Simulation summary

Task: estimate the TPSS result for ZrNbCN [R3m, rhombohedral] (on the lattice of HfZrCN).
Answer: N(E) within ~0.2 eV of E$_F$ 0.356 states/eV per atom and mean magnitude of the group velocity on the Fermi surface 6.277 10⁵ m/s

Q: What does GGA-PBE give for ZnCu$_6$Ge [P$\bar{6}$m2, hexagonal] (+0.8% biaxial strain in the (0001) plane)?
A: The N(E) within ~0.2 eV of E$_F$ is 0.312 states/eV per atom.

Task: estimate the SCAN result for AlInCu [F$\bar{4}$3m, cubic].
Answer: N(E) within ~0.2 eV of E$_F$ 0.272 states/eV per atom and mean magnitude of the group velocity on the Fermi surface 12.60 10⁵ m/s

Task: estimate the GGA-PBEsol result for Ag2Cu3NiSn2 [Pm].
Answer: N(E) within ~0.2 eV of E$_F$ 0.348 states/eV per atom

Q: What does GGA-PBE give for AlGaNSb [P$\bar{6}$m2, hexagonal] (remark: doubtful)?
A: The N(E) within ~0.2 eV of E$_F$ is 0.219 states/eV per atom.

Q: What does GGA-PBE give for CoAg2Cu [Ama2] (+2% uniaxial strain along [010], other dimensions held)?
A: The N(E) within ~0.2 eV of E$_F$ is 0.753 states/eV per atom, the spin polarization near the Fermi level is -57.45 % and the largest single-site spin moment (m$_{max}$) is 1.630 μ_B.

Q: What does LDA give for GaLi$_2$BC$_2$ [P$\bar{6}$m2, hexagonal]?
A: The N(E) within ~0.2 eV of E$_F$ is 0.105 states/eV per atom.

Task: estimate the GGA-PBEsol result for SiGe [P6$_3$/mmc, hexagonal].
Answer: N(E) within ~0.2 eV of E$_F$ 0.345 states/eV per atom, mean magnitude of the group velocity on the Fermi surface 11.72 10⁵ m/s and relative energy vs. the wurtzite polymorph 245.7 meV/atom

Q: What does GGA-PBEsol give for PbCdPtFe [P4mm, tetragonal] (on the lattice of FeNiCdPb)?
A: The N(E) within ~0.2 eV of E$_F$ is 0.966 states/eV per atom, the mean magnitude of the group velocity on the Fermi surface is 2.641 10⁵ m/s, the spin polarization near the Fermi level is -65.42 % and the largest single-site spin moment (m$_{max}$) is 2.393 μ_B.

Q: What does PW91 give for Al$_4$CuRu [I422, tetragonal] (+1% uniaxial strain along [110])?
A: The N(E) within ~0.2 eV of E$_F$ is 0.512 states/eV per atom.

Q: What does GGA-PBEsol give for AlW [Cmcm, orthorhombic]?
A: The N(E) within ~0.2 eV of E$_F$ is 0.619 states/eV per atom and the mean magnitude of the group velocity on the Fermi surface is 3.921 10⁵ m/s.

Task: estimate the GGA-PBE result for CoNiGeSi [Pmc21] (+3.6% shear strain between [001] and [100]).
Answer: N(E) within ~0.2 eV of E$_F$ 0.375 states/eV per atom, strain energy per atom 6.631 meV/atom and τ 4.579 GPa

Task: estimate the optB88-vdW result for Nb$_3$Al [R$\bar{3}$m, rhombohedral] (on the lattice of AlMo3).
Answer: N(E) within ~0.2 eV of E$_F$ 0.719 states/eV per atom and mean magnitude of the group velocity on the Fermi surface 5.049 10⁵ m/s

Q: What does GGA-PBE give for monoclinic cobalt monogermanide [C2/m, monoclinic] (+0.8% biaxial strain in the (001) plane)?
A: The N(E) within ~0.2 eV of E$_F$ is 0.548 states/eV per atom.

Q: What does LDA give for Bi$_2$SbTe$_3$ [P$\bar{3}$m1, trigonal] (-0.8% biaxial strain in the (0001) plane)?
A: The N(E) within ~0.2 eV of E$_F$ is 0.665 states/eV per atom.

Task: estimate the revPBE result for cubic perovskite SrNbO3 [Pm-3m].
Answer: N(E) within ~0.2 eV of E$_F$ 0.254 states/eV per atom

Q: What does GGA-PBE give for Al$_4$Au$_4$TiBa [P4mm, tetragonal]?
A: The N(E) within ~0.2 eV of E$_F$ is 0.591 states/eV per atom, the spin polarization near the Fermi level is 11.24 % and the largest single-site spin moment (m$_{max}$) is 0.744 μ_B.

Task: estimate the r²SCAN result for IrTi$_3$Si$_4$ [Pm, monoclinic] (-1.6% biaxial strain in the (001) plane).
Answer: N(E) within ~0.2 eV of E$_F$ 0.520 states/eV per atom, strain energy per atom 6.019 meV/atom and average in-plane normal stress (+ tensile, − compressive) -3.978 GPa

Q: What does GGA-PBE give for ZnBC [P-6m2]?
A: The N(E) within ~0.2 eV of E$_F$ is 0.241 states/eV per atom.

Q: What does LDA give for MoTaTiSi$_6$ [P2, monoclinic]?
A: The N(E) within ~0.2 eV of E$_F$ is 0.328 states/eV per atom.

Q: What does GGA-PBEsol give for Ru$_3$VZr$_2$Si$_3$ [Amm2, orthorhombic] (+4.5% uniaxial strain along [001], other dimensions held)?
A: The N(E) within ~0.2 eV of E$_F$ is 0.657 states/eV per atom, the spin polarization near the Fermi level is 13.01 %, the strain energy per atom is 30.45 meV/atom and the uniaxial stress σ (positive in tension) is 14.00 GPa.

Q: What does LDA give for CoFeS$_2$ [R$\bar{3}$m, rhombohedral]?
A: The N(E) within ~0.2 eV of E$_F$ is 1.040 states/eV per atom, the mean magnitude of the group velocity on the Fermi surface is 2.032 10⁵ m/s, the spin polarization near the Fermi level is -53.98 % and the largest single-site spin moment (m$_{max}$) is 2.655 μ_B.

Task: estimate the revTPSS result for Pt$_3$IrSi$_4$ [I4mm, tetragonal].
Answer: N(E) within ~0.2 eV of E$_F$ 0.159 states/eV per atom

Task: estimate the LDA result for Ni$_6$GeSi [P4/mmm, tetragonal] (remark: doubtful: the average over energy may be far from the value at the Fermi level itself, and can even change the other way).
Answer: N(E) within ~0.2 eV of E$_F$ 0.464 states/eV per atom